{"formula": "GaAlBN3", "sg": "P3m1", "case": "under 2.5 GPa pressure", "xc": "mBJ", "directionally averaged hole effective mass (harmonic mean) [mₑ]": 0.665}
{"formula": "MoSTe", "case": "freestanding sheet, uniaxial strain of +1% parallel to the shortest primitive vector", "xc": "PBE", "remark": "doubtful", "directionally averaged hole effective mass (harmonic mean) [mₑ]": 3.990}
{"formula": "B2NP", "sg": "Amm2", "case": "at 3 GPa", "xc": "r2SCAN+D4", "remark": "doubtful", "directionally averaged hole effective mass (harmonic mean) [mₑ]": 0.447}
{"formula": "Cd4HgTe5", "sg": "R3m", "xc": "r2SCAN+rVV10", "directionally averaged hole effective mass (harmonic mean) [mₑ]": 0.145}
{"formula": "Cs2ClBr", "sg": "P4/mmm", "case": "+3% (001) biaxial strain", "xc": "PBEsol", "directionally averaged hole effective mass (harmonic mean) [mₑ]": 1.046, "strain energy [meV/atom]": 7.274, "mean in-plane normal stress in the tension-positive convention [GPa]": 1.046}
{"formula": "In3AlN4", "sg": "Pm", "case": "-1% strain applied along the [100] axis", "xc": "PBEsol", "directionally averaged hole effective mass (harmonic mean) [mₑ]": 0.186, "strain energy [meV/atom]": 0.972, "longitudinal stress in uniaxial tension (+) or compression (−) [GPa]": -2.089}
{"formula": "ZrCl4 (zirconium chloride)", "sg": "P2/c", "case": "under 3 GPa pressure", "xc": "GLLB-SC", "remark": "doubtful", "directionally averaged hole effective mass (harmonic mean) [mₑ]": 1.425}
{"formula": "CdZn3O4", "sg": "I-42m", "case": "in the unit cell of MgZn3O4", "xc": "PBE+D4", "directionally averaged hole effective mass (harmonic mean) [mₑ]": 0.229}
{"formula": "ZrGe2SiO8", "sg": "P3m1", "xc": "AM05", "directionally averaged hole effective mass (harmonic mean) [mₑ]": 2.078}
{"formula": "Sr2CaHf3O9", "sg": "P4/mmm", "case": "under 4.5 GPa pressure", "xc": "PBE", "remark": "doubtful", "directionally averaged hole effective mass (harmonic mean) [mₑ]": 1.205}
{"formula": "cubic perovskite yttrium monoaluminate", "sg": "Pm-3m", "xc": "WC", "directionally averaged hole effective mass (harmonic mean) [mₑ]": 0.730}
{"formula": "CdZrO3 (cadmium zirconate)", "sg": "R3c", "case": "-1.5% strain applied along the [1-100] axis", "xc": "PBE", "directionally averaged hole effective mass (harmonic mean) [mₑ]": 2.275}
{"formula": "BaSrTi2O6 (BST 50/50)", "sg": "P4/mmm", "case": "+0.75% (100) biaxial strain", "xc": "PBE", "remark": "doubtful", "directionally averaged hole effective mass (harmonic mean) [mₑ]": 1.121}
{"formula": "YLuTa2O8", "sg": "C2", "case": "+1% strain applied along the [010] axis", "xc": "r2SCAN", "directionally averaged hole effective mass (harmonic mean) [mₑ]": 1.849, "strain energy [meV/atom]": 0.636, "longitudinal stress in uniaxial tension (+) or compression (−) [GPa]": 2.097}
{"formula": "YGaN2", "sg": "R-3m", "xc": "optB86b-vdW", "directionally averaged hole effective mass (harmonic mean) [mₑ]": 0.697}
{"formula": "Cd2Zn3SeTe4", "sg": "R3m", "case": "-2.4% strain applied along the [1-100] axis", "xc": "LDA", "directionally averaged hole effective mass (harmonic mean) [mₑ]": 0.196}